Calculated properties

tetragonal TaWMo₁₄ (space group P4/mmm)
functional: r2SCAN
density of states within about 0.4 eV of the Fermi level: 0.539 states/eV per atom

orthorhombic CoPt₂Ni(110) surface (space group Pmm2), 8.6 Å thick film
functional: PBEsol
density of states within about 0.2 eV of the Fermi level: 1.188 states/eV per atom
spin polarisation near the Fermi level: -56.90 %
largest spin moment on one atom: 1.994 μB

hexagonal ordered W₀.₂₅Mo₀.₇₅Ru₃ (space group P6̄m2)
functional: PBEsol
density of states within about 0.4 eV of the Fermi level: 0.978 states/eV per atom

AuBi2F12 (space group P-1), sheet, 1 layer
functional: HSE06+D3(BJ)
density of states within about 0.2 eV of the Fermi level: 0.202 states/eV per atom

hexagonal CsCoF₃(112̄0) surface (space group P6₃/mmc), 12.5 Å thick film
functional: r2SCAN
remark: doubtful: the cell isn't fully relaxed
magnetic moment: 0.60 μB/atom

LiAgCu16 (space group C2/m)
functional: PBEsol
formation energy: 0.02 eV/atom

tetragonal FeRh₄CuGa₂ (space group P4/mmm), V_{Rh}⁰, calculated in a cell of 32 atoms
functional: PBEsol
density of states within about 0.4 eV of the Fermi level: 0.596 states/eV per atom
spin polarisation near the Fermi level: -13.75 %
net spin moment of the cell: 17.49 μB
largest spin moment on one atom: 3.204 μB

tetragonal MoIrO₆ (space group P4/mnc)
functional: MS-PBEl
density of states within about 0.4 eV of the Fermi level: 0.423 states/eV per atom

trigonal uranous-uranic oxide (space group P3̄1m)
functional: AM05+U
magnetic moment: 0.18 μB/atom

hexagonal ZrTa₂NbN₄ (space group P6̄m2)
functional: PBEsol
density of states within about 0.2 eV of the Fermi level: 0.209 states/eV per atom
shear modulus (Hill average): 201.2 GPa
Young's modulus (Hill average): 501.6 GPa
elastic constant C11: 612.0 GPa
elastic constant C12: 206.3 GPa
elastic constant C13: 172.2 GPa

orthorhombic Cr₃Pt₅ (space group Cmmm)
functional: r²SCAN+rVV10
magnetic moment: 1.28 μB/atom

Nb3Mo3Al2C4 (space group P3m1), neutral Mo vacancy (site 1 of 3), 48-atom cell, from the pure elements
functional: r²SCAN-L
remark: doubtful: it includes the strain energy of another functional's geometry
formation energy: 0.80 eV

Al2Mo4W (space group R3m)
functional: rMS-RPBEl
remark: doubtful: it includes the strain energy of another functional's geometry
energy of mixing from Al2W5 and Al2Mo5 in the R-3m structure: -18.94 meV/atom

trigonal In₂Al₂NP₃(112̄0) surface (space group P3m1), 5.8 Å thick film
functional: HSE06
theoretical band gap: 1.90 eV

trigonal Ge₃SeTe₂ (space group P3m1), S_{Se}, site fraction 1/4
functional: revTPSS
theoretical widest gap near the Fermi level: 0.419 eV
theoretical gap between filled and empty levels: 0.419 eV

tetragonal YRe₄Si₂(001) surface (space group P4₂/mnm), 4.1 Å thick film
functional: HSE06
work function: 4.46 eV